Q: What does LAK on r2SCAN geometries give for an O atom (bonded to 2 In and 2 Zn; 2.80 Å from the defect) at interstitial H (charge -1; as H on metal; nearest metals In at 1.8 Å, In at 2.0 Å, Zn at 2.9 Å, Zn at 3.1 Å and In at 3.4 Å) in amorphous In-Zn oxide (In:Zn = 2:1) (remark: such values missed their lab check; a learned potential made the glass; usually not the lowest form at this charge)?
A: The quadrupole coupling C_Q of ¹⁷O is 2.45 MHz.